Calculations on a missing Ga atom (VGa) in monoclinic Ga2O3 (charge +1, spin 1, on the Ga site with 4 O at a mean 1.84 Å, about C1 symmetry, nucleus: Ga with 6 O at 1.91 to 2.17 Å, 8.55 Å from the atom with the most spin) with r2SCAN on HSE06 geometries (remark: a lower, rearranged state exists; the state is in doubt) yield a ⁶⁹Ga nuclear quadrupole coupling eQV_zz/h of 24.0 MHz and a spin density integrated over the atom's Voronoi cell of -0.001 electrons. With HSE06 ΔSCF on r2SCAN geometries, we obtain for a Ga atom (neighbours O at 1.89, 1.92, 1.97 and 2.13 Å; H at 1.68 Å; nearest metal Ga at 3.02 Å; 1.68 Å from the defect) at an O vacancy with one H 3.6 Å away (charge -1; as H on metal; the missing O was bonded to 1 In and 2 Ga; the metals nearest to the vacant site are In at 1.5 Å, Ga at 1.7 Å, In at 2.5 Å, Ga at 3.0 Å and Ga at 3.3 Å) in amorphous In-Ga oxide (In:Ga = 1:2) (remark: not checked against measurements; a learned potential made the glass; metals trap two of the electrons, and in HSE06 such forms are almost never as stable as charge +1; without the cell's charged background, about 0.2 eV higher per unit of positive charge) a core-electron binding energy shift ΔCEBE of Ga 2p from the Ga mean in the defect-free film of 0.07 eV. Calculations on the aqueous cleavage of the Hf-N bond of HfF3-NHHf(OH)3 (a cluster model of the oxidised surface of a nitride of Hf) by H2O2 (keeping its O-O bond) (3 further explicit waters, etchant at 1 mol/L, a path on which the metal first binds the new group) with ωB97M-V/C-PCM//B3LYP-D4 (remark: this method missed its lab check; the metal has fewer neighbors than in many solids, so may react far more easily than its film; the metal may hold too few waters; ωB97M-V's barriers on metals are below measured ones; forms with a further bridge, which can be much lower, were left out) yield an overall free-energy barrier ΔG‡ (25 °C, largest climb from the reactants or any earlier minimum) of 79.0 kJ/mol and a log10 k (Eyring, per bond, k in s⁻¹, 25 °C, 1 M etchant) of -1.0. Calculations on threefold-coordinated Si atom bonded to two Si and one O, close to the HfO2/Si(001) interface (0.4 Å into the Si from interface 1, the upper (001) face of Si against HfO2, total charge 0, reaction: Si-H + H′2 → Si-H′ + HH′) with HSE06 (remark: one path at one site in one model; the products have a lower arrangement; this method missed its lab check) yield a barrier height for the reverse reaction of 1.93 eV and a ΔE = E_final − E_initial of 0.13 eV. Calculations on a C atom (in CH3; bonded to 3 H, and to Ge of the surface) of reacted InMe3 (split into C2H6In (on O) and CH3 (on Ge)) on Ge(100)-(2×1), with one OH and one H on each dimer, and every OH on the same side of the row (coverage 0.78 per nm²) with r2SCAN on r2SCAN+rVV10 geometries (remark: other products may be lower) yield a ground-state Bader charge of C of -0.35 e, a Bader charge on C in the core-hole state, including the charge of the hole of -1.21 e and a change in adsorbate Bader electron population from the ground state to the core-hole state (overestimates electron transfer) of 0.45. Calculations on an isolated P adatom on Nb(110) with PBEsol (remark: the same calculation in r2SCAN+rVV10 missed its lab check on barriers) yield a hopping barrier along the easiest diffusion direction of 0.650 eV. With r2SCAN, we obtain for grain-boundary diffusion of Sn along the (10-11)[1-210] symmetric tilt boundary of hcp Ru (remark: this method missed its lab check) a substitutional Sn energy relative to the most stable Sn site there of 0.00 eV and an energy of the Sn–vacancy complex on Ru sites above the most stable Sn configuration there of 1.24 eV. Calculations on a Ga atom (bonded to 4 O; 3.49 Å from the defect) at an O vacancy (charge +2; the missing O was bonded to 1 Ga and 3 Zn; nearest metals Zn at 2.3 Å, Zn at 2.5 Å, Zn at 2.6 Å, Ga at 2.8 Å and Zn at 3.2 Å) in a-In–Ga–Zn–O with cation ratio In:Ga:Zn = 1:3:6 with LAK on r2SCAN geometries (remark: such values missed their lab check; a learned potential made the glass; includes a lasting rearrangement of the glass) yield a ⁷¹Ga C_Q of 19.7 MHz. With r2SCAN+rVV10, we obtain for a surface W atom (bonded to 2 O and 10 W, and to Cl of the adsorbate; 1.1 Å below the adsorbate-free surface's top heavy atom) beside the adsorbed product of the step MoO2Cl2 → MoO2Cl* + Cl* on W(110) surface with a 1/2 ML (2×1) oxygen overlayer in threefold sites (adsorption density 0.88 nm⁻²) (remark: the product may have lower forms) a distance from W to its nearest bonded O neighbour of 2.05 angstrom, a longest W–O bond length of 2.09 angstrom, a lower end of the W–W bond-length range of 2.69 angstrom, a longest W-W bond distance of 3.18 angstrom and a surface–adsorbate W–Cl bond length of 2.59 angstrom. With r2SCAN+rVV10, we obtain for the band of the N-C stretch of CH2 bonded to C and N (mixed with the N-C stretch of CH3 bonded to N; one mode per cell) at the reacting site after the step Si-H* + Hf(NEtMe)4 → Si-NEtMe* + HfH(NEtMe)3 on Si(100)-(2×1), with one H on each dimer atom (1.2 nm² cell) (remark: not checked against measurements; the product may have lower forms) a surface-normal component of the infrared intensity per cell of 2.0 km/mol. With PBEsol, we obtain for an isolated Sb adatom on Rh(111) a minimum adatom–Rh distance in the ground-state adsorption geometry of 2.56 angstrom, a height above the topmost atom of the clean surface at the most stable adsorption site of 2.05 angstrom, a Bader charge at the preferred adsorption site of 0.47 e, an absolute value of the Hirshfeld-projected spin moment on the adatom, most stable site of 0.00 μ_B and a hcp-hollow energy minus fcc-hollow energy of -0.008 eV. With optB86b-vdW, we obtain for AlSe/ZrS2 bilayer with AlSe in the GaSe structure on top, parallel, AbC BccB stacking (stacking listed bottom to top, anions in uppercase, layers strained to a common in-plane lattice constant) (remark: not checked against measurements) a vacuum-aligned VBM (upper-side vacuum) of -6.017 eV and a CB edge position vs. top vacuum level of -5.315 eV. With transition-state theory on PBEsol, we obtain for a single Au adatom at a close-packed step of V(110) (remark: the same calculation in r2SCAN+rVV10 missed its lab check on barriers) a terrace hopping rate per path at 25 °C of 4.1e+06 s⁻¹, a terrace hopping rate per path at 100 °C of 5e+07 s⁻¹, a terrace hopping rate per path at 250 °C of 8.7e+08 s⁻¹ and a terrace hopping rate per path at 400 °C of 4.2e+09 s⁻¹. With RPBE on r2SCAN geometries, we obtain for Ir diffusion by exchange with a vacancy in TiB2 in No. 191 (Ti sublattice, paired with V_Ti, rich limits at the elemental references or the onset of spontaneous vacancy formation, other compounds not considered) (remark: the same calculation in r2SCAN missed its lab check; may not be converged with the cell's size; diffusion in real samples may be far faster) an E_a for diffusion, equilibrium c_v, Ti-rich of 9.40 eV and an E_a for diffusion, equilibrium c_v, B-rich of 6.30 eV. With rev-vdW-DF2 with spin-orbit coupling, we obtain for the ML HfSe2/ML In2Te3 vdW heterostructure (In2Te3 in the polar α-In2Se3 phase) (2×2 HfSe2 on the tetrahedral side of a √3×√3 polar layer strained to match, 30° twist, P toward HfSe2) (remark: not checked against measurements; rough, as the gap is nearly or fully closed) a valence band maximum relative to the vacuum above (at 0.13 of the way from Γ to K in the supercell's folded zone) of -5.148 eV, a contribution of layer 1 from the bottom to the valence band maximum of 1 %, a contribution of layer 2 from the bottom to the valence band maximum of 99 %, a vacuum-aligned CBM (top-surface vacuum, supercell Γ) of -5.188 eV, a proportion of the conduction-band-edge state localised in layer 1 from the bottom of 0.00 % and a proportion of the conduction-band-edge state localised in layer 2 from the bottom of 100 %. Calculations on a zero-bias MIM junction of FE Hf0.5Zr0.5O2(001) (Pca2_1) with Ag(111) on both sides (8 cation planes thick, ordered alloy, fcc Ag strained to fit the film, abrupt single-domain model, polarization counted from cubic fluorite, polarized from bottom to top, with one O moved from the film's outermost layer into the electrode at the top interface, one per 79 Å², neutral cell, planes counted from the interface that the polarization points away from) with r2SCAN+rVV10 (remark: not checked against measurements) yield a DOS at the Fermi level in cation layer 1 of 0.020 per eV per cation, a DOS at the Fermi level in cation layer 2 of 0.0015 per eV per cation, a DOS at the Fermi level in cation layer 3 of 0.00012 per eV per cation, a DOS at the Fermi level in cation layer 4 of 2e-05 per eV per cation, a DOS at the Fermi level in cation layer 5 of 7e-05 per eV per cation and a DOS at the Fermi level in cation layer 6 of 0.00079 per eV per cation.